Task: estimate the HISS result for the (100) surface of GdTe2 (space group P4/nmm) (4.4 Å film).
Answer: maximum atom-resolved spin moment 7.072 μB

Q: What does TM give for niobium replacing aluminum (site 3 of 3) in aluminum tetraoxycarbide (Al4CO4) (space group Cmc2_1, orthorhombic) (4.17% Nb substitution) (remark: doubtful: differences from other cells or methods may come from unequal k-meshes, smearings or other settings)?
A: The maximum atom-resolved spin moment is 1.215 μB.

Q: What does DFT-PBEsol give for RbTbCdTe3 (space group Cmcm, orthorhombic) (remark: not the ground state)?
A: The maximum atom-resolved spin moment is 5.823 μB.

Task: estimate the DFT-HSE06 result for cobalt replacing iron in Sr2FeAsO6 (space group I4/m, tetragonal) (1 of 4 replaced) (remark: not the ground state).
Answer: maximum atom-resolved spin moment 4.187 μB